Calculated properties

Si substituting for Ti at the coincidence interface of C54 TiSi2(001) with Ru(0001), one antisite atom per 0.79 nm², matched at 1:3 surface cells, rotated by 29.9°, Ru strained by 2% and 1.4%, with a the shortest axis and c the longest / DFT (r2SCAN) (remark: this method missed its lab check; an idealized interface, with no sites tried inside the Ru; the conductor would break within itself first) / Rice-Wang change in the work of separation per antisite atom (negative if embrittling) (antisite atom on the Ru fracture surface) -1.71 eV / change in the work of separation per area (antisite atom on the Ru fracture surface) -0.35 J/m²
Mo-for-Si substitution at the (211) twin boundary in C11b MoSi₂, 1 antisite/0.85 nm² / DFT (PBEsol) (remark: not checked against measurements) / Rice-Wang change in the work of separation per antisite atom (negative if embrittling) (antisite atom at its most stable site on either fracture surface) 0.28 eV